DFT results

When the (010) surface of Cu2CdGeSeTe3 (Cm) (8.5 Å film) is calculated with GGA-PBEsol, the theoretical E_gap is 0.9 eV. We ran HSE06 hybrid DFT on a (11-20) slab of Zn6NiIrBa2 (R-3m, #166) (d_slab = 6.6 Å) and found that its theoretical E_gap is 0.0 eV.